Q: What does r2SCAN give for monoclinic Ge4VW (space group #12)?
A: The mass density is 9.846 g cm⁻³, the ⟨d_NN⟩ is 2.652 Å and the average distance from W to its 10 nearest neighbors is 2.709 Å.

Q: What does r2SCAN give for BeZn4S5 (space group I-4m2) (on the lattice of BeZn4Se5)?
A: The calculated lowest direct bandgap is 2.382 eV.

Task: estimate the r2SCAN result for trigonal Ga5InP3Sb3 (space group #156).
Answer: wavenumber of the lowest-lying optical phonon at the Brillouin zone centre (negative if imaginary) 29.08 1/cm

Q: What does TPSS give for trigonal Ba2Mg6N6Sr (space group #162) (remark: doubtful: it includes the strain energy of another functional's geometry)?
A: The E_mix (ref. SrMg2N2 and BaMg2N2, both P-3m1) is 9.391 meV atom⁻¹.

Task: estimate the r2SCAN result for Hf4CN3 (space group P-3m1).
Answer: formation enthalpy -1.63 eV per atom

Task: estimate the TASK result for hexagonal AsRbZn (space group #187).
Answer: calculated bandgap 1.53 eV

Task: estimate the PBEsol result for trigonal GeNaSb (space group #156).
Answer: K_0 30 GPa

Q: What does r2SCAN give for BaPtAs (space group P-6m2)?
A: The average volume per atom is 26.1 A^3/atom.

Q: What does EAM (force field) give for monoclinic AgMo (space group #11) (remark: doubtful)?
A: The K_0 is 125 GPa.

Q: What does r2SCAN give for monoclinic As2Bi2CdHg (space group #6) (remark: doubtful: this method may have relaxed the cell to another structure than the given one)?
A: The wavenumber of the lowest-lying optical phonon at the Brillouin zone centre (negative if imaginary) is 37.06 1/cm.

Task: estimate the LC-ωPBE result for RbMgAgTe2 (space group I-4m2).
Answer: calculated lowest direct bandgap 6.836 eV

Q: What does B3LYP give for monoclinic CaMnO8S2 (space group #12) (on the lattice of CaCoS2O8)?
A: The net spin moment is 0.42 Bohr magnetons per atom.

Q: What does LDA give for trigonal O6SeSnSr (space group #149)?
A: The conduction-band effective mass is 0.45 m₀.

Q: What does r²SCAN+D4 give for orthorhombic FH3K2Mg (space group #71)?
A: The conduction-band effective mass is 0.54 m₀.

Q: What does PBEsol give for rhombohedral AsB4P2Sb (space group #160) (at 3 GPa)?
A: The cell parameter a is 3.349 Å, the c is 32.93 Å, the mass density is 4.703 g cm⁻³, the ⟨d_NN⟩ is 1.996 Å, the shortest bond length from Sb to its first coordination sphere is 2.132 Å and the distance from antimony to the furthest atom in its first coordination sphere is 2.245 Å.

Task: estimate the MACE-MPA-0+D3(BJ) (machine-learned potential) result for YGaAl2N4 (space group Pmm2) (+2.4% uniaxial strain along [010]).
Answer: energy difference ΔE with respect to the unstrained lattice 2.586 meV atom⁻¹ and uniaxial stress σ (positive in tension) 2.591 GPa